Computed values

## unsupported (100) nanosheet comprising 6 cationic layers of orthorhombic Pca21-Hf0.5Zr0.5O2, polar axis c, Hf and Zr in alternate planes, 1×2 cell, bare, doped with 1 Ba for Hf and 1 O vacancy per 51 Å² cell, dopants in the second cation layer at the face with the lower vacuum level before doping
LDA on r2SCAN+rVV10 geometries results
remark: not checked against measurements; includes a lasting rearrangement of the host
solution energy per Ba, taking up rock-salt BaO and giving off monoclinic HfO2: 0.326 eV per Ba
ΔE_vac(doped) − ΔE_vac(undoped), both taken as the originally higher-E_vac face minus the originally lower one: 0.33 eV